rev-vdW-DF2//r2SCAN+rVV10 predicts that the reaction 1/2 S2(g) → S(surface) on initially bare Ge(100), with buckled dimers (p(2×2)), after adsorbing 0.8 S per nm² (1.28 nm² cell) (remark: r2SCAN+rVV10 missed its lab check on metals) has a mean differential reaction energy over the range from zero to this coverage of -1.41 eV.
rev-vdW-DF2//r2SCAN+rVV10 gives the reaction Br(g) → Br(surface) on Si–Co–Si-terminated CoSi₂(111) dosed from the pristine state to 8.2 adsorbed Br per nm² (1.10 nm² supercell) (remark: not checked against measurements) a mean differential reaction energy over the range from zero to this coverage of -2.93 eV.
RPBE//r2SCAN+rVV10 predicts that the reaction 1/2 S2(g) → S(surface) on S-covered Al(100) at a coverage of 9.4 S atoms/nm², starting from the clean surface (1.27 nm² supercell) (remark: r2SCAN+rVV10 missed its lab check; a rebuilt layer, which a real surface needn't reach) has a mean differential reaction energy over the range from zero to this coverage of -2.06 eV and a mean ΔE_rxn from 6.3 nm⁻² up to this coverage of -1.83 eV.
rev-vdW-DF2//r2SCAN+rVV10 predicts that the reaction N(g) → N(surface) on N-covered Rh(111) at a coverage of 4.0 N atoms/nm², starting from the clean surface (0.75 nm² supercell) (remark: r2SCAN+rVV10 missed its lab check; its electronic state is in doubt; r2SCAN+rVV10's magnetism here may be an artefact) has a mean differential reaction energy over the range from zero to this coverage of -5.55 eV.
RPBE//r2SCAN+rVV10 gives the reaction 1/2 N2(g) → N(surface) on initially bare Ir(100), after adsorbing 0.9 N per nm² (1.18 nm² cell) (remark: r2SCAN+rVV10 missed its lab check) a mean differential reaction energy over the range from zero to this coverage of 0.20 eV.
rev-vdW-DF2//r2SCAN+rVV10 gives the reaction N(surface) + 3 HF(g) → 3 F(surface) + NH3(g) on GaN(10-10):F,H (one F per top Ga, one H per top N) with 6.1 N nm⁻² each swapped for 3 F (0.99 nm² supercell) (remark: not checked against measurements) a mean differential reaction energy over the range from zero to this coverage of -1.54 eV and a mean ΔE_rxn from 4.1 nm⁻² up to this coverage of -2.01 eV.
rev-vdW-DF2//r2SCAN+rVV10 gives the reaction O(surface) + Br2(g) → 2 Br(surface) + 1/2 O2(g) on initially bare bixbyite-type Y₂O₃(111) after O → 2 Br exchange at 4.6 O sites per nm² (1.94 nm² supercell) (remark: not checked against measurements; a rebuilt layer, which a real surface needn't reach) a mean differential reaction energy over the range from zero to this coverage of -0.72 eV.
RPBE//r2SCAN+rVV10 gives the reaction F(g) → F(surface) on F-covered GaAs(110) at a coverage of 22.2 F atoms/nm², starting from the clean surface (1.35 nm² supercell) (remark: r2SCAN+rVV10 missed its lab check on metals; a rebuilt layer, which a real surface needn't reach) a mean differential reaction energy over the range from zero to this coverage of -3.90 eV.
RPBE//r2SCAN+rVV10 predicts that the reaction O(g) → O(surface) on O-covered Ag(100) at a coverage of 3.0 O atoms/nm², starting from the clean surface (1.33 nm² supercell) (remark: r2SCAN+rVV10 missed its lab check) has a mean differential reaction energy over the range from zero to this coverage of -3.25 eV.
RPBE//r2SCAN+rVV10 gives the reaction OH(surface) + 1/2 Br2(g) → Br(surface) + 1/2 O2(g) + 1/2 H2(g) on m-ZrO₂(001) with 7.5 bridging OH nm⁻², after Br substitution of 1.9 OH nm⁻² (1.07 nm² supercell) (remark: not checked against measurements) a mean differential reaction energy over the range from zero to this coverage of 1.80 eV.
r2SCAN+rVV10 gives the reaction HBr(g) → HBr(surface, split or whole) on α-Al₂O₃(1-102) following HBr adsorption on the bare surface to θ = 0.8 nm⁻² (1.22 nm² supercell) (remark: not checked against measurements) a mean differential reaction energy over the range from zero to this coverage of -2.05 eV.
RPBE//r2SCAN+rVV10 predicts that the reaction HBr(g) → Br(surface) + 1/2 H2(g) on Br-covered InP(110) at a coverage of 4.1 Br atoms/nm², starting from the clean surface (1.47 nm² supercell) (remark: r2SCAN+rVV10 missed its lab check on metals; a rebuilt layer, which a real surface needn't reach) has a mean differential reaction energy over the range from zero to this coverage of -0.83 eV.